DFT results

We ran PBEsol ΔSCF on r²SCAN+rVV10 geometries on a Br atom (bonded to Br; one of 2 alike) of gaseous bromine (Br2) (isolated molecule) and found that its core-level Br 3d5/2 binding energy (from the vacuum level, calibrated to one measured line) is 77.47 eV and its core-level Br 3d5/2 binding-energy shift (relative to Br bonded to H in gaseous HBr) is 0.11 eV.
We ran HSE06 ΔSCF on r²SCAN+rVV10 geometries on a Br atom (in Br3Hf; bonded to Hf, and to Hf of the surface; Br-Hf 2.75 Å, Br-surface Hf 2.88 Å) of the adsorbed product of the step O-H* + HfBr4 → O-HfBr3* + HBr on hydroxyl-covered monoclinic HfO2(-111) with OH densities of 2.3 nm⁻² (terminal) and 2.3 nm⁻² (bridging) (adsorbate coverage of 0.76 per nm²) (remark: its lab check passed, but had no case like this; the product may have lower forms) and found that its core-level Br 3d5/2 binding energy (from the vacuum level of the adsorbate-free surface, calibrated to one measured line) is 73.75 eV.